Q: What does DFT-PBEsol give for TaSbO5 (Pmc21)?
A: The transverse elastic wave velocity in the polycrystal is 3.224 km/s and the ΘD (elastic) is 448.8 K.

Task: estimate the hybrid DFT (HSE06) result for BeZn4Te5 (R3m).
Answer: computed largest energy gap near the Fermi level 2.526 eV and computed occupied-unoccupied gap 2.526 eV